First-principles data

| compound | space group | system | theory | remark | result |
|---|---|---|---|---|---|
| C$_4$OS$_5$ | Pc | 4 GPa | DFT (LDA) | - | orientationally averaged effective hole mass (harmonic average) 1.355 m_e |
| lithium iron iodide (LiFeI$_4$) | P2/m | ferromagnetic (100) sheets with alternating magnetization | hybrid DFT (HSE06) | doubtful: a label or description may not fit the structure that was computed | max. atomic spin moment m$_s$ 3.893 Bohr magnetons |
| tantalum molybdenum nitride (TaMoN) | P4/nmm | uniaxial [001] strain of +2%, laterally clamped | DFT-PBEsol | - | near-Fermi-level density of states (DOS, window half-width ≈ 0.2 eV) 0.263 states/eV per atom; energy difference ΔE with respect to the unstrained lattice 7.606 meV per atom; σ$_{uniaxial}$ (tensile > 0) 10.11 GPa |
| iridium gallium boride (Ir$_2$GaB) | Cmcm | - | vdW-DF-C09 | - | near-Fermi-level density of states (DOS, window half-width ≈ 0.2 eV) 0.283 states/eV per atom |
| WOs$_2$Ni intermetallic | P4/mmm | - | MACE-MPA-0 (machine-learned potential) | - | ΔE$_f$ 0.01 eV per atom |
| WRhNi$_2$ intermetallic | P4/mmm | - | hybrid DFT (HSE06) | - | theoretical band gap E$_g$ 0.00 eV |
| BiSbOSe2 | Cmc21 | - | DFT (r2SCAN) | - | theoretical E$_g$ (direct) 0.961 eV |
| HfSn2Se6 | C2/m | - | r2SCAN+D3(BJ) | - | lattice constant a 14.05 Å; cell parameter along the b axis 3.792 Å; c-axis length 9.184 Å; ρ 6.276 g/cc; average nearest-neighbor distance 2.688 Å; lattice parameter β (conventional cell) 105.8 degrees |
| PtPd$_2$Tl intermetallic | P4/mmm | - | DFT-PBEsol | - | Θ$_D$ (elastic) 223.1 K |
| Ag$_7$Ni$_2$ intermetallic | Fmmm | - | DFT (r2SCAN) | - | ΔE$_f$ 0.17 eV per atom |
| Sc$_3$Pd$_2$Al$_4$ intermetallic | P$\bar{6}$ | in the unit cell of Sc$_3$Pd$_2$In$_4$ | DFT-PBEsol | - | theoretical band gap E$_g$ 0.00 eV |
| Ga$_2$Cu$_4$AgLiS$_8$ | Amm2 | - | DFT (r2SCAN) | - | lattice constant a 7.634 Å; cell parameter along the b axis 7.656 Å; c-axis length 10.34 Å; ρ 4.205 g/cc; average nearest-neighbor distance 2.282 Å; shortest Cu–neighbor distance in the first coordination shell 2.260 Å |